First-principles data

Crystal	System	Functional	Remark	Frozen-atom removal energy (to take neutral SiBr far away with every atom frozen) [eV]
hydrogen-terminated silicon (100)-(2×1) with singly capped dimer atoms and 3.4 × 10¹⁴ cm⁻² of bromine in place of hydrogen	recoil ejection of SiBr from the surface, SiBr group with 3 Si–Si bonds to the solid and its Si at 2.07 Å below the outermost atom, launched as a whole along the outward normal, 1.18 nm² surface cell, T = 0 K	PBEsol on r2SCAN geometries	the same calculation in r2SCAN missed its lab check on differences between elements' cohesive energies	6.41